{"compound": "bare TiN(100)", "system": "Si atom (bonded to 4 Cl, and to N of the surface) of intact adsorbed SiCl4, coverage 0.86 per nm²", "method": "r2SCAN+rVV10", "remark": "at best metastable, as a reacted form is lower", "silicon–chlorine bond length [angstrom]": 2.22, "distance from adsorbate Si to the bonded surface N atom [angstrom]": 1.71, "height relative to the topmost heavy atom of the surface before adsorption [angstrom]": 2.0}